Computed values

Crystal & System & Functional & Remark & Quadrupole coupling C_Q of ¹⁷O [MHz] \\
\hline
low-density non-crystalline InGaZnO$_4$ (mass density 5.24 g/cm³) & O atom (bonded to 2 In and 1 Zn at 1.90 to 2.08 Å), quenched, defect-free, sample ID 8 & HSE06 on r2SCAN geometries & such values missed their lab check; a learned potential made the glass & 5.04 \\